First-principles data

[r2SCAN+U] NaCoSbO4 (Imma): formation energy = -1.58 eV/atom
[r2SCAN+rVV10] BaS·8H2O (Amm2): volume = 8.1 Å³/atom
[r2SCANh] copper palladium fluoride (CuPdF4) (Cc): theoretical band gap = 2.20 eV
[PBE] calcium nickel silicide (CaNiSi2) (Cmcm): volume = 17.0 Å³/atom
[r²SCAN] zirconium chromium silicide (ZrCrSi) (Pnma): formation energy = -0.63 eV/atom
[r2SCAN+rVV10] MoNS (R-3m): magnetic moment = 0.00 μB/atom
[PBE+U linear response] BaSrCuHgO4 (P4mm), transition: Néel: Curie-Weiss temperature by linear response = -344 K, magnon bandwidth by linear response = 564 meV, magnon speed by linear response = 158.8 km/s
[r2SCAN+rVV10] VO(PO4) (P-1): shear modulus = 46.2 GPa, Young's modulus = 110 GPa
[r2SCAN+rVV10] yttrium selenide (Y2Se3) (Immm): density = 4.77 g/cm³, cohesive energy = 5.54 eV/atom [expt.: Y2Se3 (Fddd): density = 5.13 g/cm³]
[r2SCAN+U] manganese oxide (Mn7O8) (Fm-3m): formation energy = -1.97 eV/atom
[PBEsol, fully quasi-harmonic] thorium phosphide (ThP2) (Pnma): mean linear thermal expansion at 300 K in the full quasi-harmonic approximation by PBEsol = 7.6 10⁻⁶/K
[r2SCAN+rVV10] LuMoBO6 (P21): density = 6.30 g/cm³, cohesive energy = 6.56 eV/atom